Computed values

SiO2 [P3121, no. 152], α-quartz structure, (0001)[-12-10] shear, all other stress components relaxed by r2SCAN (remark: the indices depend on the axes' setting, which may be turned 180° about c from the usual one; past the first instability in r2SCAN) => shortest Si-O neighbour distance at the first peak stress, neighbours taken from the unstrained lattice 1.59 angstrom, d_max(Si–O) at the first stress peak, over neighbour pairs of the unstrained crystal 1.63 angstrom